| Compound | Symmetry | Method | Mean atomic volume [Å³ per atom] |
|---|---|---|---|
| WNi3Zn2 | No. 123 | AM05 | 12.0 |